DFT results

* AsPTa₂ [#187], (112̄0) surface plane, 6.6 Å thin film: GGA-PBEsol (remark: doubtful) DOS near EF (about ±0.2 eV) 0.254 states/eV per atom
* CeCo₂Si₂ [#139], (1 0 0) surface plane, 5.8 Å thin film: r2SCAN+rVV10 (remark: doubtful) DOS near EF (about ±0.2 eV) 1.522 states/eV per atom